Computed values

[PBEsol+D3(BJ)] Ba2SnPbO6 (C2/m, No. 12), +1% uniaxial strain along [100]: energy relative to the unstrained cell = 0.805 meV/atom, uniaxial stress, positive in tension = 1.697 GPa
[PBE0] bromosilane (Cmc21, No. 36), at 3 GPa: theoretical band gap = 6.29 eV